Simulation summary

Task: estimate the r2SCAN+U result for LaTi(PO4)2 in C2 (remark: without LO-TO splitting).
Answer: highest phonon wavenumber at q = 0 (without LO–TO splitting) 1145 cm⁻¹